DFT results

monoclinic MgCdZnSeS₂ (No. 5); r²SCAN (remark: doubtful: it includes the strain energy of another functional's geometry); energy relative to the composition-weighted average of MgCdZnS₃ and MgCdZnSe₃ in their Imm2 forms 1.189 meV atom⁻¹
monoclinic MgCdZnSe₂S (No. 5); SOGGA11-X (remark: doubtful: it includes the strain energy of another functional's geometry); energy relative to the composition-weighted average of MgCdZnS₃ and MgCdZnSe₃ in their Imm2 forms 8.311 meV atom⁻¹